Calculated properties

N3Ta2V (P-6m2, #187) | SevenNet-0 (machine-learned potential) | formation energy from the elements: -0.94 eV per atom